First-principles data

Within HSE06-D3(BJ)//r2SCAN+rVV10, HfCl4 adsorbed on a full inhibitor layer of butylphosphonic acid (bound by BuPO3H2 + OH* → PC4H10O3* + H2O; 3.4 per nm²) on amorphous SiO2 with 4.1 OH per nm² (1.45 nm² cell) (remark: not checked against measurements; includes a rearrangement of the surface; one patch of a glass that a learned potential made; the slab has a lower form) is found to have a molecular adsorption energy (negative if bound) of -2.02 eV.
H2O adsorbed on a full inhibitor layer of trichloro(propyl)silane (bound by Si(nPr)Cl3 + H* → SiC3H7Cl2* + HCl; 2.6 per nm²) on amorphous Si3N4 film surface with NH2 and NH site densities of 4.3 and 4.3 nm⁻², respectively (1.16 nm² of surface per supercell) was studied in r2SCAN+rVV10 (remark: this method missed its lab check on layers' densities and losses; one patch of a glass that a learned potential made; the slab has a lower form), where its molecular adsorption energy (negative if bound) equals -0.38 eV.
Within rev-vdW-DF2//r2SCAN+rVV10, tetrakis(dimethylamido)molybdenum adsorbed on a full inhibitor layer of acetylacetone (enol) (bound by Hacac + OH* → C5H7O2* + H2O; 3.6 per nm²), less one molecule per cell, on OH-terminated amorphous Al2O3 (7.2 OH nm⁻²) (1.11 nm² of surface per supercell) (remark: not checked against measurements; one patch of a glass that a learned potential made; the slab has a lower form) is found to have a molecular adsorption energy (negative if bound) of -0.62 eV.
MoOF4 adsorbed on a full inhibitor layer of bis(dimethylamino)dimethylsilane (bound by SiMe2(NMe2)2 → SiC4H12N* + C2H6N*; 1.1 per nm²) on bare TiN(100) surface (1.78 nm² of surface per supercell) was studied in optB88-vdW//r2SCAN+rVV10 (remark: not checked against measurements; its electronic state is in doubt), where its molecular adsorption energy (negative if bound) equals -4.51 eV.
(dimethylamino)trimethylsilane adsorbed on bare TiC(100) surface (1.21 nm² of surface per supercell) was studied in RPBE//r2SCAN+rVV10 (remark: not checked against measurements), where its molecular adsorption energy (negative if bound) equals 0.61 eV.
Within r2SCAN+rVV10, trichloro(cyclopentadienyl)hafnium adsorbed on a full inhibitor layer of aniline (bound by aniline → C6H6N* + ½ H2; 5.4 per nm²) on bare copper(111) (1.48 nm² of surface per supercell) (remark: not checked against measurements) is found to have a molecular adsorption energy (negative if bound) of -0.47 eV.
H2O adsorbed on a full inhibitor layer of ethanol (bound by EtOH + OH* → C2H5O* + H2O; 4.1 per nm²) on OH-terminated amorphous TiO2 (4.1 OH nm⁻²) (1.46 nm² of surface per supercell) was studied in ωB97M-V//r2SCAN+rVV10 (remark: r2SCAN+rVV10 missed its lab check on layers' densities and losses; one patch of a glass that a learned potential made), where its molecular adsorption energy (negative if bound) equals -0.84 eV.
(cyclopentadienyl)tris(dimethylamido)hafnium adsorbed on a full inhibitor layer of isopropanol (bound by iPrOH + OH* → C3H7O* + H2O; 5.0 per nm²), less one molecule per cell, on OH-terminated amorphous HfO2 (6.7 OH nm⁻²) (1.19 nm² of surface per supercell) was studied in ωB97M-V//r2SCAN+rVV10 (remark: not checked against measurements; one patch of a glass that a learned potential made), where its molecular adsorption energy (negative if bound) equals -0.81 eV.
SiH4 adsorbed on dimerized Si(100)-(2×1) surface saturated with one Cl atom per dimer atom (1.18 nm² of surface per supercell) was studied in optB88-vdW//r2SCAN+rVV10 (remark: not checked against measurements), where its molecular adsorption energy (negative if bound) equals -0.20 eV.
Within r2SCAN+rVV10, MoCl5 adsorbed on a full inhibitor layer of hexanethiol (bound by HexSH → C6H13* + S* + ½ H2; 2.6 per nm²), less one molecule per cell, on bare Mo(110) (1.54 nm² cell) (remark: not checked against measurements) is found to have a molecular adsorption energy (negative if bound) of -6.31 eV.
Bis(cyclopentadienyl)ruthenium adsorbed on a full inhibitor layer of 3-hexyne (bound by hexyne → C6H9* + ½ H2; 3.2 per nm²), less one molecule per cell, on bare ruthenium(0001) (1.57 nm² of surface per supercell) was studied in rev-vdW-DF2//r2SCAN+rVV10 (remark: not checked against measurements), where its molecular adsorption energy (negative if bound) equals -0.46 eV.
Within ωB97M-V//r2SCAN+rVV10, bis(ethylcyclopentadienyl)ruthenium adsorbed on a full inhibitor layer of butanal (bound by butanal + H* → C4H9O*; 3.0 per nm²), less one molecule per cell, on hydroxylated (-111) surface of monoclinic ZrO2, with 4.5 bridging OH groups per nm² (1.33 nm² of surface per supercell) (remark: not checked against measurements) is found to have a molecular adsorption energy (negative if bound) of -1.32 eV.
Within r2SCAN+rVV10, dimethylbis(methylcyclopentadienyl)hafnium adsorbed on a full inhibitor layer of aniline (bound by aniline → C6H6N* + ½ H2; 2.0 per nm²), less one molecule per cell, on bare tungsten(110) (1.48 nm² of surface per supercell) (remark: not checked against measurements) is found to have a molecular adsorption energy (negative if bound) of -1.38 eV.
Within rev-vdW-DF2//r2SCAN+rVV10, tetrakis(dimethylamido)hafnium adsorbed on a full inhibitor layer of (dimethylamino)trimethylsilane (bound by SiMe3(NMe2) → SiC3H9* + C2H6N*; 1.3 per nm²) on clean C54-TiSi2(001) surface (1.57 nm² of surface per supercell) (remark: not checked against measurements; the slab has a lower form) is found to have a molecular adsorption energy (negative if bound) of -0.63 eV.